At the transition-state theory on r2SCAN+rVV10 level, the reaction NiCp2 → Ni(C5H5)* + C5H5* (NiCp2 = bis(cyclopentadienyl)nickel) at a full inhibitor layer of (dimethylamino)trimethylsilane (bound by SiMe3(NMe2) → SiC5H14N* + ½ H2; 1.9 per nm²) on bare Ru(0001) (1.57 nm² cell, gas at 10 Pa) (remark: not checked against measurements; from a constrained structure, not a true saddle; the inhibitors move aside, over an unknown barrier; the top may be a constrained point on the way into the layer; with estimated vibrations) shows a common logarithm of the net per-site reaction rate in s⁻¹ at 150 °C, competition from other reactions ignored of -4.9, a common logarithm of the net per-site reaction rate in s⁻¹ at 250 °C, competition from other reactions ignored of -4.1 and a common logarithm of the net per-site reaction rate in s⁻¹ at 350 °C, competition from other reactions ignored of -3.6.
According to transition-state theory on optB88-vdW//r2SCAN+rVV10, the reaction Cl* + HfCp(NMe2)3 → NMe2* + Hf(C5H5)Cl(NMe2)2 (HfCp(NMe2)3 = (cyclopentadienyl)tris(dimethylamido)hafnium) on β-phase Si3N4 (0001) facet with areal densities [Cl] = 6.0 nm⁻² and [NH] = 6.0 nm⁻² (in-plane cell area 1.50 nm², pressure of the gas 10 Pa) (remark: r2SCAN+rVV10 missed its lab check on sticking probabilities) has a common logarithm of the net per-site reaction rate in s⁻¹ at 150 °C, competition from other reactions ignored of -30.7, a common logarithm of the net per-site reaction rate in s⁻¹ at 250 °C, competition from other reactions ignored of -26.0, a common logarithm of the net per-site reaction rate in s⁻¹ at 350 °C, competition from other reactions ignored of -22.9 and a common logarithm of the net per-site reaction rate in s⁻¹ at 450 °C, competition from other reactions ignored of -20.6.
According to transition-state theory on rev-vdW-DF2//r2SCAN+rVV10, the reaction Mo(NMe2)4 → Mo(NMe2)3* + NMe2* (Mo(NMe2)4 = tetrakis(dimethylamido)molybdenum) at a full inhibitor layer of butanethiol (bound by BuSH → C4H9S* + ½ H2; 6.1 per nm²), less one molecule per cell, on clean W(110) surface (in-plane cell area 1.48 nm², pressure of the gas 10 Pa) (remark: not checked against measurements; from a constrained structure, not a true saddle; its electronic state is in doubt; the final products' energy is unknown; the reference layer relaxed to a lower form; with estimated vibrations) has a common logarithm of the net per-site reaction rate in s⁻¹ at 150 °C, competition from other reactions ignored of -87.4, a common logarithm of the net per-site reaction rate in s⁻¹ at 250 °C, competition from other reactions ignored of -71.8 and a common logarithm of the net per-site reaction rate in s⁻¹ at 350 °C, competition from other reactions ignored of -61.3.
At the transition-state theory on optB88-vdW//r2SCAN+rVV10 level, the reaction [C6H6N]* + Ru(acac)2(CO)2 → acac* + [C6H6N]Ru(acac)(CO)2 (Ru(acac)2(CO)2 = bis(acetylacetonato)dicarbonylruthenium) at a full inhibitor layer of aniline (bound by aniline → C6H6N* + ½ H2; 5.4 per nm²) on clean Cu(111) surface (in-plane cell area 1.48 nm², pressure of the gas 10 Pa) (remark: not checked against measurements; a surface atom is drawn up, over an unknown barrier; from a constrained structure, not a true saddle; the final products' energy is unknown; with estimated vibrations) shows a common logarithm of the net per-site reaction rate in s⁻¹ at 150 °C, competition from other reactions ignored of -26.4, a common logarithm of the net per-site reaction rate in s⁻¹ at 250 °C, competition from other reactions ignored of -21.8 and a common logarithm of the net per-site reaction rate in s⁻¹ at 350 °C, competition from other reactions ignored of -18.6.
At the transition-state theory on r2SCAN+rVV10 level, the reaction ZrCl4 → ZrCl3* + Cl* at a full inhibitor layer of butanethiol (bound by BuSH → C4H9S* + ½ H2; 5.6 per nm²) on clean TiN(100) (in-plane cell area 1.78 nm², pressure of the gas 10 Pa) (remark: not checked against measurements; from a constrained structure, not a true saddle; other bonds change too; the inhibitors move aside, over an unknown barrier; the reference layer relaxed to a lower form; the top is only an upper limit; the top may be a constrained point on the way into the layer; with estimated vibrations) shows a common logarithm of the net per-site reaction rate in s⁻¹ at 150 °C, competition from other reactions ignored of -32.2, a common logarithm of the net per-site reaction rate in s⁻¹ at 250 °C, competition from other reactions ignored of -26.2 and a common logarithm of the net per-site reaction rate in s⁻¹ at 350 °C, competition from other reactions ignored of -22.1.
According to transition-state theory on ωB97M-V//r2SCAN+rVV10, the reaction MoOF3* + H2 → MoHOF2* + HF on amorphous MoO3 (OH coverage 4.1 nm⁻²) as native molybdenum oxide, functionalized via O-H* + MoOF4 → O-MoOF3* + HF (in-plane cell area 1.46 nm², pressure of the gas 10 Pa) (remark: not checked against measurements; from a constrained structure, not a true saddle; one patch of a glass that a learned potential made; the precursor's own reaction is doubtful; with estimated vibrations) has a common logarithm of the net per-site reaction rate in s⁻¹ at 150 °C, competition from other reactions ignored of -13.9, a common logarithm of the net per-site reaction rate in s⁻¹ at 250 °C, competition from other reactions ignored of -10.5, a common logarithm of the net per-site reaction rate in s⁻¹ at 350 °C, competition from other reactions ignored of -8.2 and a common logarithm of the net per-site reaction rate in s⁻¹ at 450 °C, competition from other reactions ignored of -6.5.
According to transition-state theory on HSE06-D3(BJ)//r2SCAN+rVV10, the reaction O-[C10H23Si]* + MoO2Cl2 → O-MoOCl2(O[C10H23Si])* at a full inhibitor layer of (dimethylamino)dimethyl(octyl)silane (bound by SiMe2(nOct)(NMe2) + H* → SiC10H23* + C2H7N; 2.7 per nm²) on amorphous Al2O3 with 7.2 OH/nm² (in-plane cell area 1.11 nm², pressure of the gas 10 Pa) (remark: not checked against measurements; an unconfirmed saddle; one patch of a glass that a learned potential made; the product can fall back, so it assumes a further step that takes 1 s; the slab has a lower form; with estimated vibrations) has a common logarithm of the net per-site reaction rate in s⁻¹ at 250 °C, competition from other reactions ignored of -8.1, a common logarithm of the net per-site reaction rate in s⁻¹ at 400 °C, competition from other reactions ignored of -7.3 and a common logarithm of the net per-site reaction rate in s⁻¹ at 550 °C, competition from other reactions ignored of -8.6.
According to transition-state theory on r2SCAN+rVV10, the reaction HfCl4 → HfCl3* + Cl* at a full inhibitor layer of butyl(dimethylamino)dimethylsilane (bound by SiMe2(nBu)(NMe2) + H* → SiC6H15* + C2H7N; 2.5 per nm²) on amorphous HfO2 with 6.7 OH/nm² (in-plane cell area 1.19 nm², pressure of the gas 10 Pa) (remark: not checked against measurements; from a constrained structure, not a true saddle; in the adsorbed product the ligand only bridges to the surface; one patch of a glass that a learned potential made; other bonds change too; the top may be a constrained point on the way into the layer; the top of the way in, as none of the reaction's own was located; with estimated vibrations) has a common logarithm of the net per-site reaction rate in s⁻¹ at 150 °C, competition from other reactions ignored of -11.3, a common logarithm of the net per-site reaction rate in s⁻¹ at 250 °C, competition from other reactions ignored of -9.5 and a common logarithm of the net per-site reaction rate in s⁻¹ at 350 °C, competition from other reactions ignored of -8.2.
At the transition-state theory on HSE06-D3(BJ)//r2SCAN+rVV10 level, the reaction C6H11O* + H* → C6H12O at a full inhibitor layer of 3-hexyne (bound by hexyne + H* → C6H11*; 2.8 per nm²) on native oxide of Co metal (wurtzite CoO(0001) model, 5.7 bridging OH groups per nm²) (1.40 nm² surface unit cell) (remark: r2SCAN+rVV10 missed its lab check on layers' densities and losses; the saddle may be that of another motion) shows a common logarithm of the net per-site reaction rate in s⁻¹ at 150 °C, competition from other reactions ignored of -11.0, a common logarithm of the net per-site reaction rate in s⁻¹ at 250 °C, competition from other reactions ignored of -5.3, a common logarithm of the net per-site reaction rate in s⁻¹ at 350 °C, competition from other reactions ignored of -1.9 and a common logarithm of the net per-site reaction rate in s⁻¹ at 450 °C, competition from other reactions ignored of 0.4.
At the transition-state theory on optB88-vdW//r2SCAN+rVV10 level, the reaction O-H* + MoCl5 → O-MoCl4* + HCl at a full inhibitor layer of butanethiol (bound by BuSH + OH* → C4H9S* + H2O; 5.8 per nm²) on hydroxylated hexagonal La2O3(0001) slab with a surface OH concentration of 10.0 nm⁻² (in-plane cell area 1.20 nm², pressure of the gas 10 Pa) (remark: not checked against measurements; from a constrained structure, not a true saddle; the final products' energy is unknown; the slab has a lower form; the surface has many forms, and lower ones may exist; with estimated vibrations) shows a common logarithm of the net per-site reaction rate in s⁻¹ at 250 °C, competition from other reactions ignored of -42.8, a common logarithm of the net per-site reaction rate in s⁻¹ at 400 °C, competition from other reactions ignored of -33.7 and a common logarithm of the net per-site reaction rate in s⁻¹ at 550 °C, competition from other reactions ignored of -27.8.
According to transition-state theory on r2SCAN+rVV10, the reaction O-H* + MoO2(acac)2 → O-MoO(OH)(acac)2* (MoO2(acac)2 = bis(acetylacetonato)dioxomolybdenum) on hydroxylated m-ZrO2(-111) with 4.5 bridging OH/nm² (in-plane cell area 1.33 nm², pressure of the gas 10 Pa) (remark: this method missed its lab check on sticking probabilities; crowded by its periodic images; includes a rearrangement of the surface; other bonds change too; the product can fall back, so it assumes a further step that takes 1 s; with estimated vibrations) has a common logarithm of the net per-site reaction rate in s⁻¹ at 150 °C, competition from other reactions ignored of -4.3, a common logarithm of the net per-site reaction rate in s⁻¹ at 250 °C, competition from other reactions ignored of -2.1, a common logarithm of the net per-site reaction rate in s⁻¹ at 350 °C, competition from other reactions ignored of -2.2 and a common logarithm of the net per-site reaction rate in s⁻¹ at 450 °C, competition from other reactions ignored of -4.1.
According to transition-state theory on HSE06-D3(BJ)//r2SCAN+rVV10, the reaction O-H* + Hf(NEtMe)4 → O-Hf(NEtMe)3* + HNEtMe (Hf(NEtMe)4 = tetrakis(ethylmethylamido)hafnium) on α-cristobalite SiO2(101) with 4.9 single silanols per nm² (1.63 nm² cell, gas at 10 Pa) (remark: r2SCAN+rVV10 missed its lab check on sticking probabilities; an upper limit; no saddle was found) has a common logarithm of the net per-site reaction rate in s⁻¹ at 150 °C, competition from other reactions ignored of 4.1, a common logarithm of the net per-site reaction rate in s⁻¹ at 250 °C, competition from other reactions ignored of 4.1, a common logarithm of the net per-site reaction rate in s⁻¹ at 350 °C, competition from other reactions ignored of 4.0 and a common logarithm of the net per-site reaction rate in s⁻¹ at 450 °C, competition from other reactions ignored of 4.0.
At the transition-state theory on optB88-vdW//r2SCAN+rVV10 level, the reaction MoCl5 → MoCl4* + Cl* at a full inhibitor layer of (dimethylamino)trimethylsilane (bound by SiMe3(NMe2) → SiC3H9* + C2H6N*; 1.1 per nm²) on Mo(110)-(2×1)-O (0.5 ML, threefold hollow sites) (in-plane cell area 1.82 nm², pressure of the gas 10 Pa) (remark: not checked against measurements; an upper limit; other bonds change too; the inhibitors move aside, over an unknown barrier; with estimated vibrations) shows a common logarithm of the net per-site reaction rate in s⁻¹ at 250 °C, competition from other reactions ignored of 4.1, a common logarithm of the net per-site reaction rate in s⁻¹ at 400 °C, competition from other reactions ignored of 4.1 and a common logarithm of the net per-site reaction rate in s⁻¹ at 550 °C, competition from other reactions ignored of 3.3.
At the transition-state theory on rev-vdW-DF2//r2SCAN+rVV10 level, the reaction Hf(OtBu)4 → Hf(OtBu)3* + OtBu* (Hf(OtBu)4 = tetrakis(tert-butoxo)hafnium) on clean NiAl(110) (in-plane cell area 0.92 nm², pressure of the gas 10 Pa) (remark: this method missed its lab check on sticking probabilities; crowded by its periodic images; the product can fall back, so it assumes a further step that takes 1 s; the saddle may be that of another motion; with estimated vibrations) shows a common logarithm of the net per-site reaction rate in s⁻¹ at 150 °C, competition from other reactions ignored of -15.6, a common logarithm of the net per-site reaction rate in s⁻¹ at 250 °C, competition from other reactions ignored of -16.6, a common logarithm of the net per-site reaction rate in s⁻¹ at 350 °C, competition from other reactions ignored of -17.3 and a common logarithm of the net per-site reaction rate in s⁻¹ at 450 °C, competition from other reactions ignored of -17.7.
At the transition-state theory on optB88-vdW//r2SCAN+rVV10 level, the reaction O-H* + Ru(EtCp)(dmpd) → O-Ru(dmpd)* + EtCpH (Ru(EtCp)(dmpd) = (2,4-dimethylpentadienyl)(ethylcyclopentadienyl)ruthenium) on amorphous Ta2O5 with 4.7 OH per nm² (1.27 nm² cell, gas at 10 Pa) (remark: r2SCAN+rVV10 missed its lab check on sticking probabilities; one patch of a glass that a learned potential made; the product can fall back, so it assumes a further step that takes 1 s; the saddle may be that of another motion; the slab has a lower form) shows a common logarithm of the net per-site reaction rate in s⁻¹ at 150 °C, competition from other reactions ignored of -7.3, a common logarithm of the net per-site reaction rate in s⁻¹ at 250 °C, competition from other reactions ignored of -6.4, a common logarithm of the net per-site reaction rate in s⁻¹ at 350 °C, competition from other reactions ignored of -5.3 and a common logarithm of the net per-site reaction rate in s⁻¹ at 450 °C, competition from other reactions ignored of -4.1.
According to transition-state theory on rev-vdW-DF2//r2SCAN+rVV10, the reaction HfCp(NMe2)3 → Hf(C5H5)(NMe2)2* + NMe2* (HfCp(NMe2)3 = (cyclopentadienyl)tris(dimethylamido)hafnium) on bare cubic-phase TaN(100) with a distortion (in-plane cell area 1.54 nm², pressure of the gas 10 Pa) (remark: this method missed its lab check on sticking probabilities; a structure isn't fully relaxed; includes a rearrangement of the surface; its electronic state is in doubt; the ideal slab's distortion is peculiar to this cell) has a common logarithm of the net per-site reaction rate in s⁻¹ at 150 °C, competition from other reactions ignored of 4.1, a common logarithm of the net per-site reaction rate in s⁻¹ at 250 °C, competition from other reactions ignored of 4.1, a common logarithm of the net per-site reaction rate in s⁻¹ at 350 °C, competition from other reactions ignored of 4.0 and a common logarithm of the net per-site reaction rate in s⁻¹ at 450 °C, competition from other reactions ignored of 3.5.
According to transition-state theory on optB88-vdW//r2SCAN+rVV10, the reaction C4H9S* → C4H9* + S* at a full inhibitor layer of butanethiol (bound by BuSH → C4H9S* + H*; 5.1 per nm²) on bare C54-TiSi2(001) slab (1.57 nm² surface unit cell) (remark: r2SCAN+rVV10 missed its lab check on layers' densities and losses; the loss may only thin the layer; the product can fall back, so it assumes a further step that takes 1 s; the products may lie far above their lowest places; the slab has a lower form; with estimated vibrations) has a common logarithm of the net per-site reaction rate in s⁻¹ at 150 °C, competition from other reactions ignored of -5.4, a common logarithm of the net per-site reaction rate in s⁻¹ at 250 °C, competition from other reactions ignored of -4.3, a common logarithm of the net per-site reaction rate in s⁻¹ at 350 °C, competition from other reactions ignored of -3.6 and a common logarithm of the net per-site reaction rate in s⁻¹ at 450 °C, competition from other reactions ignored of -3.1.